| Crystal | Space group | Theory | Remark | Result |
|---|---|---|---|---|
| Ba2BiI | R-3m, rhombohedral | PET-OMAD-S (machine-learned potential) | - | cell volume per atom 45.0 Å3/atom |
| ordered Ba0.5Sr0.5Cl2 | P4/mmm, tetragonal | GGA-PBEsol | without LO-TO splitting | highest Γ-point phonon frequency 199 cm-1 |
| Co2In3 | P-3m1, trigonal | PET-OMat-S (machine-learned potential) | - | modulus of rigidity (Hill average) 47.18 GPa; polycrystalline Young's modulus (Hill) 121.8 GPa; elastic stiffness coefficient c11 153.5 GPa; elastic stiffness coefficient c12 74.53 GPa; elastic stiffness coefficient c13 55.97 GPa; elastic stiffness coefficient c33 194.4 GPa |
| YSCl | Pmmn | GLLB-SC | doubtful | average electron effective mass 1.54 mₑ |